Calculated properties

RPBE//r2SCAN+rVV10 run on hydroxylated bixbyite In₂O₃(111), with 3.4 bridging OH per nm², reaction O-H* + SiH2Cl2 → O-SiH2Cl* + HCl (first ligand exchange), slab area 1.78 nm² per cell (remark: not checked against measurements; other bonds change too) finished: reaction energy after byproduct desorption, relative to the separated reactants = 0.12 eV
RPBE//rev-vdW-DF2 run on the reaction Ta(NH2)(Cp)* + H* → Ta(NH2)* + CpH* on N-terminated ε-TaN(10-11) (remark: this method puts whole depositions too far uphill) finished: reaction energy with each species adsorbed separately = 1.59 eV